DFT results

| Compound | Symmetry | Case | Method | Remark | Result |
|---|---|---|---|---|---|
| aqueous-phase [Ru(C2H4NO2)2(OH)(H2O)] | - | octahedral, doublet, ligand bound by 2 amine N and 2 carboxyl O; ligand, in any protonation state: glycinate | ωB97M-V/SMD//B3LYP-D4 with no outer waters | - | WBI_min(Ru–O_carboxyl) 0.36; Ru–O(ligand carboxyl) Wiberg bond order (max.) 0.47; Wiberg bond order of the Ru–N(amine) bond 0.38; Wiberg bond order of the Ru–hydroxide bond 0.64; WBI(Ru–OH₂) 0.29 |
| 3C-CSi | F-43m | interstitial Ta (Ta_i) diffusion, path: the lowest for long-range travel, charge +4 | DFT (r2SCAN) | not checked against measurements | lowest principal component of the activation elastic dipole tensor, transition state minus the orientation average of the ground state (positive if the crystal expands) -4.2 eV; middle eigenvalue of ΔP = P_saddle − ⟨P_ground state⟩, with ⟨ ⟩ the average over orientations (positive for lattice expansion) 3.6 eV; max. principal value of the migration dipole tensor, transition state minus orientational average of the ground state (> 0 for expansion) 7.8 eV |
| oxygen vacancy near the interface between Al2O3 and As-terminated In0.5Ga0.5As(001) | - | 1.8 Å into the amorphous Al2O3 from interface 1, the upper As-terminated (001) face of In0.5Ga0.5As against Al2O3, total charge +2, reaction: H in the O vacancy + H on a nearby anion → the vacancy + H2 | HISS | one path at one site in one model; the H2 is bound to the site; the reactants have a lower arrangement; not checked against measurements | activation energy of the forward reaction 0.55 eV; E_FS − E_IS 0.16 eV |
| amorphous In2O3 (a-In2O3) | - | O atom (bonded to 4 In at 2.02 to 2.33 Å), pristine, quenched model 5 | HSE06 on r2SCAN geometries | such values missed their lab check; a learned potential made the glass; the sign means little, as η is near 1 | nuclear quadrupole coupling constant C_Q of ¹⁷O -1.98 MHz |
| the gas-phase ligand exchange HfH2I2 + AlH3 → HfH3I + AlH2I | - | - | collision-limit rate theory on ωB97M-V//ωB97X-D3(BJ) | not checked against measurements; no saddle was found, and the real rate may be far lower; the pair may be trapped as a complex | log₁₀ of the upper-bound fraction of reactive collisions at 100 °C (infinite-pressure limit) -6.2; log₁₀ of the upper-bound fraction of reactive collisions at 200 °C (infinite-pressure limit) -4.8; log₁₀ of the upper-bound fraction of reactive collisions at 300 °C (infinite-pressure limit) -3.8; log₁₀ of the upper-bound fraction of reactive collisions at 400 °C (infinite-pressure limit) -3.1 |
| Al3Ni2 | P-3m1 | bound B–vacancy pair, with the vacancy on the Al site,, most favorable of the nonequivalent Al sites, B surrounded by 6 Ni and 6 Al atoms | DFT (r2SCAN) | - | Bader charge on B -0.31 e; B Bader volume 10.8 Å3 |
| a bilayer of BiTeCl (Te-Bi-Cl from the bottom) on BiTeCl (Cl-Bi-Te from the bottom) sliding from AcB CaB to AcB AbC stacking | - | sites lettered from the bottom, anions in capitals | rev-vdW-DF2 | not checked against measurements | a (constrained to the monolayer lattice constant a_ML) 4.250 Å; shift in the vacuum electrostatic potential step, Δ(V_above − V_below) 86.7 mV; switchable vertical polarization in 2D (half the absolute difference in areal dipole density between the two states) 0.384 pC/m; monolayer 2D elastic constant C11 30.3 N/m; monolayer 2D elastic constant C12 7.5 N/m |
| reaction Ti(CH2)(CH3)Cp2* → Ti(CH3)Cp2* + CH2* on Si/Ti-terminated C54-TiSi2(131) (axes a < b < c) | - | - | optB88-vdW//rev-vdW-DF2 | this method puts whole depositions too far uphill; an adsorbate's ring lies on the surface, and has nearly left its metal | ΔE of reaction with adsorbates at infinite separation -1.14 eV |
| bilayer of a-Al2O3 on top of a-InGaZnO4 | - | Ga atom (bonded to 3 O at 1.77 to 1.86 Å and 1 N at 2.10 Å; bonded to the added N; 4.2 Å into the amorphous InGaZnO4 from the interface) at an O vacancy with added N (charge +5; 3.5 Å into the amorphous InGaZnO4 from the interface) in a stack | HSE06 ΔSCF | atoms' shifts narrowly missed their lab check; one small model of the interface; includes a wider rearrangement of the stack; an unsure alignment; atoms move off their sites; the defect has rebonded away from its first site | Ga 2p binding energy shift with respect to the same atom without the defect 1.16 eV |
| freestanding (001)-oriented Hf0.5Zr0.5O2 thin film 6 cation layers thick, cut from the ferroelectric orthorhombic Pca2_1 phase | - | polar axis: c, cation order: alternating Hf/Zr planes, HCl uptake per face: 1 per 26 Å² cell, face labels: by as-cut polarization | r2SCAN+rVV10 | not checked against measurements; the film left that phase as it relaxed, and what it became depends on the search; sensitive to the arrangement of H; the k-mesh can miss a band edge | IE of the P⁻ face 7.53 eV; EA (negative polar face) 3.58 eV |
| reaction Sc(N(CH3)2)3* + H* → Sc(N(CH3)2)2* + HN(CH3)2* on Al/Sc-terminated Al3Sc(111) precovered with 10.3 H per nm² | - | surface cell area 2.03 nm² | r2SCAN+rVV10//rev-vdW-DF2 | the same calculation in rev-vdW-DF2 missed its lab check on clean surfaces' barriers; the surface itself rearranges; the barrier may be too low, as DFT didn't follow the whole path; DFT didn't follow the whole path | activation energy E_a (reference: reactants adsorbed separately) 0.91 eV |
| decomposition of SiF3* into SiF2* and F* over the Mo/Si-terminated (110) facet of MoSi2 in its tetragonal phase | - | - | harmonic transition-state theory on r2SCAN+rVV10//rev-vdW-DF2 | the same calculation in rev-vdW-DF2 missed its lab check on barriers | log10 k_fwd (s⁻¹) at 200 °C 4.5; log10 k_fwd (s⁻¹) at 300 °C 6.0; log10 k_fwd (s⁻¹) at 400 °C 7.0; log10 of the reverse reaction rate per site in s⁻¹ at unit coverages and 300 °C 11.9 |